Relaxed structures from a DFT study of the In vacancy at the In core of the 30° Shockley partial in InP (F-43m)

They can include metastable forms and reference structures, such as a clean host or a free molecule. Learned potentials proposed many of the starting structures, and made any amorphous part.

The defect in the dipole's cell (In287P288, charge +1), relaxed in r2SCAN:
575
Lattice="22.3452 -20.4671 0.9988 21.172 20.4671 -0.9253 0 0 16.707" pbc="T T T"
P 13.002 9.788 -0.392
In 15.426 10.644 -0.279
In 29.915 10.631 -0.346
P 15.451 13.211 -0.279
P 17.896 6.396 -0.213
P 25.149 6.376 -0.165
In 20.315 7.233 -0.172
In 27.553 7.23 -0.216
P 20.282 9.79 -0.209
P 27.514 9.783 -0.249
In 22.697 10.632 -0.199
P 22.694 13.19 -0.182
In 25.102 14.036 -0.211
In 17.878 14.05 -0.196
P 22.82 2.972 -0.068
In 17.975 3.843 -0.132
In 25.224 3.82 -0.073
P 17.943 16.61 -0.12
P 25.123 16.592 -0.141
In 20.37 17.472 -0.097
In 15.867 0.446 0.05
P 13.527 -0.476 0.142
P 20.563 -0.422 0.068
In 22.973 0.419 0.073
P 18.305 -3.82 0.211
P 25.597 -3.824 0.238
In 20.714 -2.975 0.188
P 27.926 -0.407 0.171
In 13.551 -3.032 0.289
In 28.016 -2.964 0.312
P 30.521 -7.237 0.418
In 30.367 0.459 0.353
In 11.177 -6.565 0.472
In 32.93 -6.32 0.524
P 11.227 -4.049 0.483
P 32.942 -3.747 0.469
P 8.74 -7.292 0.607
In 6.343 -3.01 0.721
In 35.368 -2.818 0.689
P 35.324 -0.243 0.715
P 6.384 -0.446 0.854
In 4.048 0.467 0.964
P 42.923 -0.435 1.059
In 40.527 0.434 1.112
P 4.404 3.001 1.22
In 6.858 3.829 1.293
In 35.804 3.912 1.431
P 6.919 6.386 1.418
P 35.973 6.457 1.515
P 9.971 -0.636 1.623
In 9.358 7.2 1.623
P 33.574 2.784 1.709
P 11.895 2.922 1.72
In 31.148 7.303 1.739
P 31.132 9.844 1.74
In 11.792 10.668 1.678
P 14.245 6.385 1.776
P 16.649 9.798 1.819
In 26.313 10.63 1.848
In 14.306 3.827 1.858
P 21.529 6.382 1.926
P 28.764 6.399 1.867
In 16.668 7.237 1.863
In 23.941 7.226 1.923
P 23.905 9.783 1.888
In 19.071 10.638 1.877
P 19.086 13.198 1.892
P 26.303 13.185 1.865
In 21.502 14.048 1.914
P 19.193 2.982 1.98
P 26.429 2.97 2.022
In 21.606 3.826 2.009
In 28.821 3.84 1.955
P 21.556 16.606 1.987
In 23.97 17.468 1.973
In 12.243 0.41 2.144
P 19.537 -17.476 2.24
In 21.942 -16.611 2.21
P 16.964 -0.419 2.199
P 24.19 -0.439 2.172
In 19.369 0.433 2.163
In 26.588 0.415 2.175
P 22.008 -14.054 2.311
In 24.424 -13.204 2.327
In 21.998 -6.385 2.347
P 21.935 -3.83 2.282
In 17.11 -2.973 2.305
In 24.349 -2.991 2.305
In 17.202 -13.179 2.36
P 17.204 -10.626 2.406
P 24.448 -10.644 2.369
In 19.612 -9.782 2.363
In 26.869 -9.797 2.423
P 19.586 -7.228 2.355
P 26.868 -7.235 2.404
In 14.755 -6.394 2.439
P 14.714 -3.839 2.405
P 29.276 -3.81 2.408
P 31.783 -0.249 2.398
In 29.291 -6.372 2.485
In 9.96 -3.102 2.466
In 31.663 -2.786 2.489
P 31.725 -10.691 2.574
In 12.375 -9.805 2.555
P 12.358 -7.257 2.598
P 34.151 -7.223 2.621
In 7.535 -6.443 2.706
In 36.565 -6.342 2.769
P 7.557 -3.889 2.76
P 36.592 -3.761 2.79
In 7.814 0.427 2.789
In 39.038 -2.951 2.933
In 36.635 0.532 2.91
P 2.956 -0.439 3.071
P 39.094 -0.38 3.072
In 0.568 0.438 3.11
P 8.134 2.926 3.367
P 37.065 3.02 3.464
In 32.395 3.898 3.64
In 34.76 7.27 3.617
In 10.594 3.722 3.747
P 10.584 6.307 3.735
P 32.357 6.446 3.795
In 13.001 7.213 3.846
P 13.003 9.788 3.784
In 29.926 10.66 3.841
P 27.525 9.797 3.932
In 15.42 10.663 3.885
P 15.433 13.237 3.87
P 15.534 2.975 3.985
P 30.029 2.978 4.035
P 17.89 6.383 3.965
P 25.156 6.381 4.015
In 20.311 7.229 4.007
In 27.557 7.241 3.954
P 20.285 9.788 3.969
In 22.701 10.636 3.978
P 22.711 13.197 3.995
In 17.862 14.068 3.962
In 25.122 14.052 3.968
P 17.91 16.634 4.015
P 25.184 16.615 4.036
P 22.825 2.973 4.111
In 17.961 3.825 4.052
In 25.225 3.825 4.098
In 20.34 17.478 4.067
P 20.602 -0.43 4.245
In 15.673 0.43 4.25
In 30.124 0.398 4.168
P 23.129 -17.474 4.296
In 18.303 -16.612 4.315
In 25.55 -16.613 4.316
P 27.75 -0.456 4.303
In 22.999 0.423 4.255
P 18.383 -14.054 4.435
P 25.624 -14.057 4.42
In 20.793 -13.201 4.402
P 20.811 -10.642 4.449
P 23.208 -7.24 4.443
In 18.379 -6.388 4.447
P 18.324 -3.833 4.387
P 25.569 -3.847 4.413
In 20.727 -2.983 4.366
P 13.231 -0.431 4.369
In 28.05 -13.214 4.497
P 28.084 -10.652 4.522
In 15.999 -9.794 4.505
In 23.226 -9.797 4.452
P 15.976 -7.242 4.509
In 25.627 -6.403 4.478
In 13.479 -2.982 4.472
In 27.989 -3.004 4.455
P 13.599 -10.655 4.604
In 30.511 -9.809 4.641
P 30.52 -7.237 4.591
P 32.949 -3.765 4.589
In 11.114 -6.353 4.661
In 32.935 -6.342 4.685
P 11.059 -3.762 4.678
P 8.734 -7.255 4.792
In 6.431 -3.006 4.892
In 35.388 -2.983 4.914
P 6.723 -0.443 4.982
P 35.655 -0.41 5.14
In 4.274 0.425 5.111
P 42.784 -0.424 5.2
In 40.373 0.446 5.188
P 4.44 2.979 5.388
In 6.881 3.813 5.451
In 33.441 0.651 5.556
In 35.939 3.909 5.585
P 6.929 6.375 5.581
P 35.963 6.451 5.699
P 33.525 3.133 5.834
In 9.361 7.199 5.792
P 11.847 2.888 5.928
In 31.154 7.265 5.893
P 31.137 9.813 5.911
In 11.79 10.662 5.854
In 14.28 3.798 6.047
P 14.232 6.364 5.957
P 28.763 6.395 6.043
In 16.657 7.232 6.034
P 16.64 9.799 5.984
In 19.063 10.644 6.046
In 26.311 10.622 6.027
P 26.298 13.176 6.05
In 28.818 3.841 6.089
P 21.532 6.38 6.103
In 23.943 7.223 6.1
P 23.904 9.779 6.067
P 19.076 13.209 6.051
In 21.496 14.055 6.079
P 21.55 16.617 6.14
In 23.967 17.482 6.125
P 19.2 2.981 6.156
P 26.431 2.971 6.201
In 21.612 3.825 6.188
P 16.982 -0.429 6.3
In 19.38 0.431 6.306
P 19.487 -17.477 6.396
In 21.906 -16.615 6.377
P 24.186 -0.439 6.373
P 31.355 -0.442 6.378
In 26.58 0.423 6.38
P 21.99 -14.058 6.484
In 17.199 -13.182 6.535
In 24.407 -13.202 6.503
P 24.439 -10.645 6.544
In 19.609 -9.786 6.543
P 19.582 -7.231 6.54
In 21.995 -6.389 6.528
P 14.713 -3.852 6.531
P 21.934 -3.833 6.47
In 17.107 -2.982 6.462
In 24.348 -2.993 6.487
P 17.199 -10.63 6.591
In 26.862 -9.806 6.602
P 26.856 -7.246 6.58
In 14.759 -6.407 6.595
P 29.246 -3.837 6.577
In 31.675 -2.987 6.638
In 12.112 0.404 6.565
P 31.724 -10.692 6.747
In 12.374 -9.821 6.683
P 12.36 -7.274 6.686
In 29.279 -6.402 6.661
P 34.152 -7.229 6.797
In 7.53 -6.458 6.904
In 9.928 -3.102 6.907
In 36.58 -6.393 6.968
P 7.529 -3.91 6.984
P 36.625 -3.82 7.017
In 39.072 -2.996 7.124
P 2.947 -0.419 7.148
In 0.537 0.44 7.202
In 7.682 0.444 7.211
P 39.244 -0.432 7.313
In 36.88 0.492 7.293
P 8.092 2.962 7.567
P 9.934 -0.629 7.731
P 37.081 3.018 7.67
In 34.773 7.299 7.807
In 10.562 3.742 7.942
P 10.575 6.321 7.913
In 32.344 3.92 7.974
P 32.37 6.455 7.98
In 12.996 7.214 8.023
P 13.002 9.788 7.962
In 29.923 10.613 8.02
P 17.895 6.398 8.136
In 27.557 7.224 8.139
P 20.279 9.792 8.139
P 27.518 9.776 8.111
In 15.427 10.644 8.068
P 15.449 13.213 8.066
In 25.099 14.037 8.141
In 17.877 14.055 8.146
P 15.563 2.979 8.159
P 30.003 3 8.217
In 17.975 3.844 8.223
P 25.153 6.374 8.196
In 20.314 7.235 8.179
In 22.694 10.634 8.152
P 22.69 13.192 8.165
P 17.94 16.619 8.21
P 25.121 16.594 8.207
In 20.37 17.477 8.247
P 22.826 2.97 8.293
In 25.23 3.82 8.285
P 20.565 -0.423 8.433
In 15.869 0.445 8.407
In 22.976 0.418 8.449
P 23.118 -17.476 8.451
In 18.325 -16.606 8.504
In 25.547 -16.618 8.469
In 20.712 -2.977 8.545
P 13.528 -0.478 8.499
P 27.811 -0.451 8.483
In 30.17 0.468 8.457
P 18.385 -14.051 8.613
P 25.622 -14.061 8.583
In 20.797 -13.199 8.581
P 20.814 -10.642 8.626
In 23.229 -9.795 8.632
P 23.214 -7.238 8.621
In 18.367 -6.381 8.626
P 18.303 -3.824 8.567
P 25.582 -3.84 8.591
In 13.55 -3.034 8.645
In 28.004 -3.007 8.646
In 28.053 -13.229 8.664
P 28.084 -10.663 8.697
In 15.988 -9.784 8.685
P 15.958 -7.23 8.69
In 25.633 -6.399 8.657
P 13.575 -10.619 8.782
In 30.511 -9.819 8.819
P 30.519 -7.243 8.77
In 11.177 -6.57 8.829
P 11.227 -4.054 8.84
P 32.957 -3.772 8.785
In 32.94 -6.363 8.867
P 8.743 -7.307 8.969
In 6.341 -3.009 9.072
In 35.41 -3.006 9.12
P 6.38 -0.444 9.198
In 4.042 0.468 9.298
P 35.694 -0.434 9.402
P 42.889 -0.426 9.388
In 40.487 0.443 9.416
P 4.4 3.001 9.567
In 6.855 3.829 9.643
In 35.976 3.929 9.805
P 6.917 6.385 9.77
P 35.975 6.463 9.88
P 9.968 -0.637 9.975
In 33.556 0.657 10.038
In 9.356 7.197 9.977
In 11.79 10.659 10.035
P 11.894 2.921 10.074
P 33.564 3.143 10.093
P 14.244 6.384 10.13
In 31.173 7.242 10.109
P 31.145 9.794 10.099
In 14.305 3.827 10.211
P 28.774 6.39 10.229
In 16.667 7.236 10.213
P 16.647 9.796 10.168
P 23.901 9.784 10.241
In 19.069 10.637 10.225
In 26.31 10.628 10.203
P 19.084 13.197 10.234
P 26.3 13.184 10.218
P 19.196 2.983 10.335
In 28.828 3.841 10.326
P 21.528 6.383 10.279
In 23.94 7.227 10.279
In 21.5 14.049 10.262
P 21.556 16.608 10.329
In 23.97 17.47 10.32
P 26.446 2.963 10.386
In 21.61 3.827 10.368
P 24.225 -0.434 10.544
In 12.24 0.409 10.497
In 19.372 0.434 10.526
P 19.506 -17.472 10.582
In 21.925 -16.614 10.553
P 21.94 -3.827 10.638
P 16.966 -0.42 10.557
P 31.4 -0.434 10.602
In 26.632 0.415 10.579
P 21.998 -14.056 10.661
In 17.214 -13.175 10.718
In 24.417 -13.208 10.679
P 24.443 -10.648 10.721
In 19.613 -9.782 10.717
P 19.587 -7.227 10.71
In 21.999 -6.383 10.702
In 17.108 -2.975 10.66
In 24.355 -2.989 10.665
P 17.203 -10.625 10.761
In 26.865 -9.806 10.777
P 26.86 -7.243 10.757
In 14.754 -6.402 10.793
In 29.284 -6.402 10.844
P 14.713 -3.845 10.759
P 29.253 -3.834 10.765
In 9.957 -3.103 10.818
In 31.685 -3 10.847
P 31.722 -10.693 10.929
In 12.378 -9.823 10.911
P 12.359 -7.273 10.953
P 34.154 -7.229 10.983
In 7.532 -6.444 11.058
P 7.553 -3.89 11.112
In 7.808 0.428 11.138
In 36.587 -6.405 11.155
P 36.638 -3.835 11.214
In 39.081 -2.999 11.305
P 2.962 -0.437 11.408
In 0.578 0.443 11.433
P 39.276 -0.434 11.495
In 36.914 0.499 11.562
P 8.131 2.926 11.718
P 37.099 3.033 11.884
In 34.786 7.257 12.013
In 10.59 3.721 12.1
P 10.582 6.305 12.088
P 13.001 9.784 12.143
P 32.387 6.406 12.189
In 12.998 7.21 12.201
In 15.425 10.636 12.249
In 29.93 10.648 12.186
P 15.532 2.974 12.338
In 32.397 3.857 12.296
P 17.887 6.384 12.317
In 27.56 7.234 12.32
P 20.28 9.79 12.32
P 27.526 9.79 12.283
In 22.696 10.639 12.33
P 15.448 13.202 12.253
P 22.706 13.2 12.345
In 17.876 14.039 12.324
In 25.118 14.055 12.318
P 30.03 2.984 12.429
In 17.958 3.826 12.403
P 25.158 6.379 12.368
In 20.307 7.231 12.358
P 17.941 16.598 12.385
P 25.179 16.618 12.387
In 20.362 17.465 12.427
P 22.837 2.974 12.466
In 25.24 3.824 12.467
P 23.123 -17.469 12.636
P 20.62 -0.425 12.603
In 15.669 0.429 12.602
In 23.024 0.424 12.625
In 18.341 -16.597 12.696
In 25.547 -16.611 12.661
P 18.328 -3.832 12.741
In 20.732 -2.979 12.722
P 13.227 -0.433 12.722
P 27.878 -0.438 12.686
P 25.624 -14.055 12.77
P 18.393 -14.041 12.797
In 20.804 -13.192 12.759
In 28.05 -13.213 12.85
P 20.817 -10.634 12.804
In 23.232 -9.789 12.807
P 23.216 -7.23 12.797
In 18.381 -6.386 12.802
In 25.636 -6.392 12.836
P 25.587 -3.832 12.769
In 13.476 -2.984 12.824
In 28.01 -2.996 12.838
In 30.271 0.465 12.753
P 28.086 -10.65 12.877
In 16.002 -9.796 12.866
P 15.978 -7.244 12.864
P 13.603 -10.667 12.964
In 30.514 -9.807 12.998
P 30.526 -7.232 12.951
In 11.112 -6.356 13.011
P 11.056 -3.765 13.029
P 32.977 -3.75 12.983
P 8.734 -7.265 13.138
In 32.946 -6.338 13.052
In 6.427 -3.002 13.242
In 35.443 -2.954 13.311
P 6.72 -0.441 13.333
In 4.271 0.428 13.459
P 35.713 -0.412 13.625
P 42.892 -0.442 13.561
In 40.52 0.451 13.582
P 4.437 2.982 13.736
In 6.879 3.813 13.802
P 6.929 6.376 13.934
In 35.983 3.899 14.057
P 35.985 6.447 14.089
In 9.361 7.201 14.146
In 11.789 10.671 14.211
P 11.844 2.887 14.281
P 14.231 6.361 14.311
In 31.157 7.269 14.271
P 16.643 9.788 14.349
P 31.137 9.817 14.259
P 33.607 3.068 14.397
In 14.277 3.797 14.399
P 28.769 6.386 14.402
In 16.657 7.224 14.392
P 23.901 9.782 14.416
In 19.066 10.636 14.406
In 26.308 10.625 14.375
P 19.082 13.197 14.418
P 26.295 13.179 14.399
In 21.5 14.049 14.439
P 19.198 2.983 14.505
In 21.61 3.828 14.536
In 28.84 3.832 14.536
P 21.529 6.383 14.453
In 23.94 7.226 14.452
P 21.558 16.609 14.506
In 23.972 17.48 14.485
P 16.981 -0.429 14.65
P 26.449 2.965 14.563
In 21.93 -16.607 14.736
P 24.246 -0.426 14.731
In 19.378 0.433 14.653
P 19.519 -17.468 14.768
P 22.003 -14.05 14.839
P 21.945 -3.823 14.822
In 17.107 -2.981 14.814
In 24.36 -2.982 14.846
In 26.666 0.418 14.776
In 17.214 -13.175 14.907
In 24.418 -13.195 14.857
P 17.207 -10.624 14.95
P 24.445 -10.637 14.898
In 19.617 -9.779 14.899
P 19.59 -7.224 14.894
P 26.863 -7.237 14.935
In 14.759 -6.404 14.949
In 22.003 -6.38 14.883
P 14.713 -3.85 14.883
P 29.256 -3.824 14.947
P 31.483 -0.409 14.893
In 12.108 0.404 14.918
In 12.373 -9.816 15.038
In 26.867 -9.798 14.957
P 12.36 -7.27 15.036
In 29.285 -6.388 15.022
In 31.685 -2.97 15.049
In 33.802 0.592 15.022
P 31.724 -10.691 15.104
P 34.149 -7.22 15.166
In 7.527 -6.455 15.247
In 36.582 -6.397 15.334
P 7.526 -3.907 15.333
In 9.925 -3.1 15.259
P 36.641 -3.838 15.398
In 39.092 -3.029 15.486
P 2.978 -0.424 15.514
In 0.577 0.44 15.584
In 7.676 0.444 15.567
P 39.435 -0.486 15.677
In 37.098 0.391 15.727
P 8.089 2.963 15.92
P 9.931 -0.627 16.086
P 37.147 2.969 16.09
In 34.763 7.323 16.179
In 10.56 3.742 16.296
P 10.574 6.32 16.266
P 32.364 6.491 16.353
In 12.996 7.215 16.376
P 15.562 2.979 16.511
In 32.429 3.955 16.526
P 30.061 2.99 16.607
P 23.132 -17.473 16.812
In 25.558 -16.615 16.826
In 18.339 -16.599 16.883
P 25.628 -14.058 16.939
In 20.812 -13.19 16.939
P 18.408 -14.044 16.976
In 28.057 -13.225 17.018
P 20.824 -10.633 16.981
In 15.991 -9.774 17.041
In 23.238 -9.786 16.987
P 15.961 -7.221 17.043
P 23.224 -7.228 16.974
In 18.37 -6.376 16.979
In 25.643 -6.383 17.014
P 28.087 -10.66 17.051
P 13.578 -10.596 17.136
In 30.512 -9.81 17.174
